Simulation summary

* an intermediate of the gas-phase reaction Ru(C2H5)Cp(CO)2 + Si(OH)(CH3)(OSiH3)2 → Ru(OSi(CH3)(OSiH3)2)Cp(CO)2 + C2H6, singlet, in which the incoming O or N is bound to a CO's carbon, off the path; second reactant: a molecular model of a silanol beside a methyl; surface modeled: a low-k organosilicate: ωB97X-D3(BJ) d(H–C) for the bond formed by the reaction 1.15 angstrom, Mayer bond order of the H–C bond formed in the reaction 0.78
* transition state of the gas-phase silylation Co(EtCp)2 + SiH4 → Co(EtCp)(SiH3) + EtCpH, doublet path; EtCpH: 1-ethylcyclopentadiene: ωB97X-D3(BJ) forming H–C bond length 1.59 angstrom, forming-bond H-C Mayer BO 0.35
* the transition state of the gas-phase protolysis Rh(cod)Cp + HBr → Rh(cod)Br + CpH, singlet path; cod: 1,5-cyclooctadiene: ωB97X-D3(BJ) forming H–C bond length 1.28 angstrom, forming-bond H-C Mayer BO 0.53
* the reactant complex of the gas-phase reaction Mo(MeCp)(CO)2(NO) + Si(NH2)4 → Mo(NHSi(NH2)3)(CO)2(NO) + MeCpH, singlet; second reactant: a molecular model of an amino group; surface modeled: silicon nitride; MeCpH: 1-methylcyclopentadiene: ωB97X-D3(BJ) d(H–C) for the bond formed by the reaction 3.20 angstrom, Mayer bond order of the H–C bond formed in the reaction 0.00
* the transition state of the gas-phase protolysis In(CH3)Cl2 + HCl → InCl3 + CH4, singlet path: ωB97X-D3(BJ) forming H–C bond length 1.53 angstrom, forming-bond H-C Mayer BO 0.31